Task: estimate the rev-vdW-DF2 result for the reaction TiCpCl* → Ti(Cp)* + Cl* on Al-terminated γ-TiAl(110).
Answer: transition-state Ti–Cl bond length for the bond being broken 3.38 angstrom, magnitude of the imaginary vibrational wavenumber at the saddle point, slab kept rigid 66 cm-1, net adsorbate charge at the transition state from Bader analysis -0.40 e and ZPE correction to Ea,fwd -0.02 eV

Q: What does rev-vdW-DF2 give for the surface reaction Ti(NH₃)Cl₄_ads → Ti(NH₃)Cl₃_ads + Cl_ads on TiN(100), N/Ti termination?
A: The transition-state Ti–Cl bond length for the bond being broken is 3.67 angstrom, the magnitude of the imaginary vibrational wavenumber at the saddle point, slab kept rigid is 63 cm-1, the net adsorbate charge at the transition state from Bader analysis is -0.95 e and the ZPE correction to Ea,fwd is -0.02 eV.